- AlCuPt (Imma): PET-OMAD-S (machine-learned potential) E_f -0.4 eV per atom